Simulation summary

[HSE] In3AuPt2Gd3 (space group P-62m, #189), at the lattice parameters of La3Pt2AuIn3: net magnetic moment = 2.5 μB per atom
[GGA-PBEsol] NbAgRb2O4 (space group I-42m, #121): density = 4.525 g/cm³, mean distance to the nearest neighbour = 2.126 Å, lattice constant a = 5.122 Å, lattice constant c = 12.19 Å, mean distance from the Ag site to its 4 nearest neighbours = 2.370 Å
[SevenNet-0+D3(BJ) (machine-learned potential)] C9H14Cl6N2O4 (space group P2_1, #4): formation energy = -0.5 eV per atom
[TM] PtHfSe2Te2 (space group P3m1, #156) (remark: doubtful: it includes the strain energy of another functional's geometry): formation energy = -0.7 eV per atom
[HSE06+BSE] Ta2SrSb2O11 (space group Cm, #8): binding energy of the lowest direct exciton = 0.724 eV, energy of the lowest bright exciton = 3.102 eV, refractive index at 589 nm with excitons = 2.079
[DFT-LDA] In4Cu (space group Im-3m, #229): formation energy = 0.1 eV per atom
[r²SCAN] GaNiZr (space group P-62m, #189): density of states within about 0.2 eV of the Fermi level = 0.348 states/eV per atom
[BEEF-vdW] Cu2CaO3 (space group Cmmm, #65): density of states within about 0.2 eV of the Fermi level = 0.335 states/eV per atom
[HSE] Pb3O4 (space group Pbam, #55), -0.5% uniaxial strain parallel to [100]: calculated smallest direct gap = 2.653 eV, hole mass (harmonic mean over directions) = 0.637 m_e
[revM06] C2H4Sb4 (space group Cc, #9), at 1.5 gigapascals: calculated band gap = 2.0 eV
[r²SCAN] Mo2BaO4 (space group I4_1/amd, #141): lattice constant a = 7.080 Å, lattice constant c = 8.062 Å, density = 6.462 g/cm³, mean distance to the nearest neighbour = 2.188 Å
[r²SCAN] Al3Cu2Lu (space group P6/mmm, #191): formation energy = -0.4 eV per atom
[GGA-PBEsol] TaP (space group Cmcm, #63), ε_biax = -1% in the (001) plane: volume = 15 Å³ per atom
[PBEsol+DMFT] Cr6ZrGe6 (space group P6/mmm, #191): largest lasting moment of a d shell in the paramagnet = 0.413 μB, largest instantaneous moment of a d shell = 1.982 μB, mass enhancement of the quasiparticles = 1.405
[HSE] ordered Mg0.5Cd0.5Se (space group P-3m1, #164): calculated band gap = 1.6 eV
[r2SCAN+D3(BJ)] ZrS3 (space group P2_1/m, #11), -0.75% uniaxial strain parallel to [001]: volume = 21 Å³ per atom